With DFT (PBEsol), we obtain for Bi_4 on Ru(0001) with every fcc hollow filled by H (lowest-energy geometry found, no chemical reaction with the support) (remark: the same calculation in r2SCAN+rVV10 missed its lab check) an E_bind per atom, free-atom reference (positive = stable) of 3.24 eV and a fragmentation energy, N → 2 + 2 atoms, both fragments adsorbed of -0.40 eV. With HSE06+D3(BJ)//r2SCAN+rVV10, we obtain for 2-atom Mn nucleus on a substrate-free MoS2 monolayer with one S vacancy for every 16 top S sites (lowest-energy geometry found, no chemical reaction with the support) (remark: the same calculation in r2SCAN+rVV10 missed its lab check; the flat form isn't level) an E_bind per atom, free-atom reference (positive = stable) of 2.60 eV. With r2SCAN+rVV10 in VASP, we obtain for Bi_4/ML-WS2 (ML = monolayer) (lowest-energy geometry found, no chemical reaction with the support) (remark: this method missed its lab check) an E_bind per atom, free-atom reference (positive = stable) of 2.12 eV. Calculations on a 4-atom Nb cluster on bare Ge(100), with buckled dimers (p(2×2)) (lowest form found, unreacted with the surface) with DFT (PBEsol) (remark: the same calculation in r2SCAN+rVV10 missed its lab check; an atom lies within the surface; the program warned about an electronic state; the flat form isn't level) yield an E_bind per atom, free-atom reference (positive = stable) of 6.90 eV. Calculations on a 2-atom manganese cluster adsorbed on the α-cristobalite SiO2(101) surface bearing 2.4 trimethylsiloxy and 2.4 OH groups per nm² (lowest-energy geometry found, no chemical reaction with the support) with rev-vdW-DF2 (remark: the same calculation in r2SCAN+rVV10 missed its lab check; may include a change of the surface itself; an atom lies within the surface; rests on an intact structure that is metastable against reacting with the surface) yield an E_bind per atom, free-atom reference (positive = stable) of 0.60 eV. With HSE06+D3(BJ)//r2SCAN+rVV10, we obtain for a supported Nb_4 cluster on bare m-HfO2(-111) (lowest-energy geometry found, no chemical reaction with the support) (remark: the same calculation in r2SCAN+rVV10 missed its lab check) an E_bind per atom, free-atom reference (positive = stable) of 4.72 eV and a fragmentation energy, N → 2 + 2 atoms, both fragments adsorbed of 2.97 eV.